DFT results

Crystal; Space group; Case; Method; Remark; CBM effective mass [m₀]; experiment
cubic boron arsenide; -; -; LDA; -; 0.29; -
Al2InN6Sc2Y; P1; -; GGA-PBE; -; 0.50; -
CdGeO6SnZn; R3; -; GGA-PBE; -; 0.18; -
AsCa3O8P; R3m; -; PBEsol+D3(BJ); -; 0.49; -
BiInSe3; P2_1/m; -; PBEsol+D3; -; 0.17; -
cubic barium titanate; -; -; LAK; -; 0.67; BaTiO3 (P4mm): electron mass 6.5 m_e (n-type)
Cl4Hf3N4Zr; Cm; atomically thin sheet, 1L nanosheet; optB88-vdW; -; 0.62; -
K3NaO8SeTe; P3m1; -; GGA-PBEsol; -; 0.63; -
MgZnSiO4; Imma; -; GGA-PBE; -; 0.33; -
ordered GaTe0.5S0.5; R3m; -; LDA+SOC; -; 0.28; -
Cs2TeBrCl5; I4mm; -; GGA-PBEsol; -; 0.57; -
Cd3Se2Te2Zn; Cmm2; -; AM05; -; 0.05; -
AlGa2Li3S6; C2/m; -; GGA-PBEsol; doubtful; 0.49; -
AlGaInO6Sc; Cm; -; LAK; -; 0.36; -
In3GaAl2As6; Pm; -; r²SCAN; -; 0.06; -
ordered AlP0.25As0.75; Pm; -; revPBE; doubtful; 0.30; -